Task: estimate the GGA-PBEsol result for Au4 Cu1 Si1 (Cmmm, orthorhombic) (on the lattice of Au4CuGa).
Answer: density of states N(E) averaged over approximately E_F ± 0.2 eV 0.321 states/eV per atom, intraband plasma frequency ω_p (isotropic average) 6.980 eV and product of resistivity and electron mean free path, averaged over directions 9.931 10⁻¹⁶ Ω m²

Q: What does HSE give for Ag4Zn2InGa (Cmmm) (+1.5% uniaxial strain along [001], other dimensions held)?
A: The density of states N(E) averaged over approximately E_F ± 0.2 eV is 0.253 states/eV per atom.

Task: estimate the r²SCAN result for PtTe5 (P2/m).
Answer: density of states N(E) averaged over approximately E_F ± 0.2 eV 0.232 states/eV per atom

Task: estimate the LDA result for Ca3 Ga1 In2 (Cmmm, orthorhombic).
Answer: density of states N(E) averaged over approximately E_F ± 0.2 eV 0.463 states/eV per atom

Q: What does GGA-PBEsol give for F6 Ni1 Sc1 (P-1, triclinic) (on the lattice of ScPtF6) (remark: doubtful: the cell isn't fully relaxed)?
A: The density of states N(E) averaged over approximately E_F ± 0.2 eV is 0.507 states/eV per atom, the spin polarization ratio near the Fermi energy is 87.39 % and the maximum site-projected spin moment is 0.835 Bohr magnetons.

Q: What does HSE12s give for CoAl2 (Cmcm)?
A: The density of states N(E) averaged over approximately E_F ± 0.2 eV is 0.196 states/eV per atom, the isotropic shear modulus μ (Hill approximation) is 93.61 GPa, the polycrystalline Young's modulus (Hill) is 233.8 GPa, the Voigt-Reuss-Hill Poisson ratio ν_VRH is 0.249, the longitudinal acoustic velocity (polycrystalline average) is 7.473 km s⁻¹ and the transverse sound velocity v_t of the polycrystalline aggregate is 4.320 km s⁻¹.

Task: estimate the HSE result for Mo1 Ta2 V2 W1 (P4mm, tetragonal).
Answer: density of states N(E) averaged over approximately E_F ± 0.2 eV 0.834 states/eV per atom

Task: estimate the WC result for N1 Zr2 (I41/amd, tetragonal) (+4.5% biaxial strain in the (001) plane).
Answer: density of states N(E) averaged over approximately E_F ± 0.2 eV 0.580 states/eV per atom

Task: estimate the WC result for DyMn2Si2 (I4/mmm).
Answer: density of states N(E) averaged over approximately E_F ± 0.2 eV 4.159 states/eV per atom, spin polarization ratio near the Fermi energy -68.82 % and maximum site-projected spin moment 4.812 Bohr magnetons

Task: estimate the MS0 result for S1 Sc3 Se2 (Immm, orthorhombic) (+2% uniaxial strain along [001]).
Answer: density of states N(E) averaged over approximately E_F ± 0.2 eV 0.519 states/eV per atom, strain energy E_s 2.188 meV atom⁻¹ and uniaxial stress (tension positive) 2.087 GPa

Q: What does GGA-PBEsol give for Al3 Ti2 Zn1 (R-3m, rhombohedral)?
A: The density of states N(E) averaged over approximately E_F ± 0.2 eV is 0.622 states/eV per atom, the isotropic shear modulus μ (Hill approximation) is 100.5 GPa, the polycrystalline Young's modulus (Hill) is 235.8 GPa, the stiffness matrix element C11 is 252.9 GPa, the stiffness matrix element C12 is 50.62 GPa and the stiffness matrix element C13 is 54.02 GPa.

Task: estimate the vdW-DF3-opt2 result for V1 W3 (P4/mmm, tetragonal).
Answer: density of states N(E) averaged over approximately E_F ± 0.2 eV 0.404 states/eV per atom and mean Fermi velocity ⟨v_F⟩ 7.136 10⁵ m/s

Q: What does LDA give for Sn2 Te6 Ti1 (C2/m, monoclinic)?
A: The density of states N(E) averaged over approximately E_F ± 0.2 eV is 0.689 states/eV per atom.

Q: What does LDA give for B2 C2 Y1 (I4/mcm, tetragonal) (on the lattice of CaB2C2)?
A: The density of states N(E) averaged over approximately E_F ± 0.2 eV is 0.170 states/eV per atom.

Q: What does optB88-vdW give for In1 Mg2 Sn1 Sr1 (I4mm, tetragonal) (+5.4% shear strain between [110] and [001])?
A: The density of states N(E) averaged over approximately E_F ± 0.2 eV is 0.273 states/eV per atom, the strain energy E_s is 7.316 meV atom⁻¹ and the shear component of the stress tensor is 1.509 GPa.

Q: What does HSEsol give for Ag1 Pt1 W1 (P4/nmm, tetragonal) (-1.2% biaxial strain in the (001) plane)?
A: The density of states N(E) averaged over approximately E_F ± 0.2 eV is 0.340 states/eV per atom, the strain energy E_s is 5.078 meV atom⁻¹ and the average in-plane stress (tensile positive) is -4.552 GPa.